First-principles data

HfTi3Si4 [Pm]
functional: revPBE
mean atomic volume: 15.8 A^3/atom